| compound | symmetry | system | method | result |
|---|---|---|---|---|
| orthorhombic KAuO2 | #63 | -1.5% biaxial strain in the (001) plane | optPBE-vdW | energy relative to the unstrained cell 2.333 meV/atom; mean in-plane stress, positive in tension -1.075 GPa |
| trigonal Pb2SnSe2Te | #164 | +4.5% biaxial strain in the (10-10) plane, other dimensions held | TM | energy relative to the unstrained cell 37.85 meV/atom; mean in-plane stress, positive in tension 4.153 GPa |
| rhombohedral CNH6F | #160 | +1% biaxial strain in the (0001) plane | r2SCAN+D3(BJ) | energy relative to the unstrained cell 0.235 meV/atom; mean in-plane stress, positive in tension 0.477 GPa |
| rhombohedral GaAl3P2Sb2 | #160 | +2.4% shear strain between [11-20] and [1-100] | r2SCAN | energy relative to the unstrained cell 1.876 meV/atom; shear stress 1.005 GPa |